Computed values

dissociative ionization of gaseous RuBr2(CO)4 into RuBr(CO)4 + Br⁺ + 2 e⁻ by electron impact
functional: r2SCAN-D4//ωB97X-D3(BJ)
remark: not checked against measurements
minimum energy thermochemically required for the reaction at 0 K: 14.43 eV

amorphous phase of InGaZnO4 (270 K/ps quench), H atom (of a hydroxyl; nearest O at 0.989 and 1.73 Å; its O has Ga at 1.92 Å (which has 4 O), Zn at 2.17 Å (4 O), In at 2.19 Å (6 O)) at interstitial H (charge +1; as a hydroxyl; nearest metals Ga at 2.4 Å, Zn at 2.6 Å, Ga at 2.6 Å, In at 2.7 Å and In at 2.7 Å)
functional: LAK on r2SCAN geometries
remark: such values missed their lab check, which had only other elements; a learned potential made the glass
²H quadrupole coupling constant C_Q: 0.217 MHz
EFG asymmetry parameter η: 0.01

Cl-loss channel forming PBr2⁻ in DEA to gaseous PClBr2
functional: CCSD(T)//ωB97X-D3(BJ)
remark: not checked against measurements
minimum energy thermochemically required for the reaction at 0 K: 1.28 eV

interstitial C segregated to the RuAl(110)/TiN(111) interface with Ti termination of the TiN, A = 1.64 nm² per solute, coincidence lattice of 13:21 surface meshes, azimuthal rotation 11.3°, TiN strained by 1.7% and -1.2%
functional: r2SCAN meta-GGA
remark: this method missed its lab check; an idealized interface, with no sites tried inside the TiN; the conductor would break within itself first
solute-induced change in the work of separation per solute atom in the Rice-Wang model, solute on the RuAl side after fracture (negative = embrittling): 0.68 eV
change in Griffith work of interfacial separation due to the solute, per unit area, solute on the RuAl free surface after cleavage: 0.07 J m⁻²

Ti(CH3CH(CH3)O)(NH3) on the mixed N/Ti termination of TiN(100)
functional: r2SCAN+rVV10//rev-vdW-DF2
remark: the same calculation in rev-vdW-DF2 missed its lab check
energy of formation from Ti(s), CH4(g), H2O(g), NH3(g) and H2(g): 0.62 eV

COH* → OH* + C* on Mo(111)
functional: harmonic transition-state theory on RPBE//rev-vdW-DF2
log₁₀ of the forward rate constant kf (s⁻¹) at 200 °C: 10.3
log₁₀ of the forward rate constant kf (s⁻¹) at 300 °C: 10.8
log₁₀ of the forward rate constant kf (s⁻¹) at 400 °C: 11.2
lg(k_rev/s⁻¹) at 300 °C, site-normalised, unit coverages: -0.5

bare amorphous Al2O3, reaction AlCl3(CO)* + CO(g) → AlCl3(CO)2* at a top Al atom (originally bonded to 3 O), 1.11 nm² cell
functional: ωB97M-V//r2SCAN+rVV10
remark: not checked against measurements; a state may be metastable; one patch of a glass that a learned potential made
reaction energy of ligand uptake: 0.08 eV

Si46N32C26H28 model of a-SiCN:H at 21 at% H, reaction Si-H + HF → Si-F + H2 of one molecule with one Si-H bond, one 1.49 Å bond chosen for a low-energy saddle point, first coordination shell 1 H + 1 N + 2 C around the attacked Si and 1 Si around the leaving H
functional: PBE0-D3(BJ) on r2SCAN+rVV10 geometries
remark: the same calculation in r2SCAN+rVV10 missed its lab check on reaction energies; the glass is a bond-switching model; other bonds change too; this glass's gap and easiest reactions may be those of defects
reaction energy ΔE (from the isolated molecule and bare glass, byproduct released as gas, negative if favorable): -1.45 eV

fragmentation of an isolated C2H4 molecule into CH2⁻ and CH2 upon electron attachment, parent molecule: ethylene
functional: CCSD(T)//ωB97X-D3(BJ)
remark: not checked against measurements
minimum energy thermochemically required for the reaction at 0 K: 6.77 eV

aqueous cleavage of the Ge-Ge bond of GeH2(GeH3)-GeH3 (a cluster model of germanium) by HF with HCl, 3 extra explicit H2O, [preassociated etchant] = 1 M, direct route, no adduct
functional: r2SCAN-D4/SMD//B3LYP-D4
remark: this method missed its lab check; ωB97M-V's barriers for Ge and SiGe are far above those from measured etch rates
effective activation Gibbs energy at 25 °C (maximum rise above the lowest preceding minimum, reactants included): 153.8 kJ/mol
log10 k (Eyring, per bond, k in s⁻¹, 25 °C, 1 M preassociated etchant): -14.1

intralayer Se_i in freestanding 1L-WSe2 (2H, biaxial strain ε = +2%)
functional: rev-vdW-DF2
remark: the same atoms are lower as another defect; not checked against measurements
binding energy of the free neutral atom to the sheet (positive if bound): -1.94 eV

TaI5 + AlH(CH3)2 → TaHI4 + Al(CH3)2I (gas-phase ligand exchange)
functional: ωB97X-D3(BJ)
bond length r(Ta–I) (reactant 1, reacting bond): 2.61 Å
Mayer bond order of the reacting Ta-I bond in the first reactant: 1.26
Ta partial charge in the first reactant (Hirshfeld scheme): 0.34 e
internuclear distance of the reacting Al–H bond in the second reactant: 1.59 Å
Mayer bond order in reactant 2 of the Al–H bond involved in the reaction: 0.94
q(Al) (Hirshfeld, second reactant): 0.55 e